Na2AlGaS4 [I-42m]; vdW-DF-C09 (remark: without LO-TO splitting); highest Γ-point phonon frequency: 451 cm^-1
Li4ZrS4 [I-42m]; HSE12s; theoretical Eg^dir: 4.374 eV; harmonic mean of the directional hole effective masses: 1.569 m_e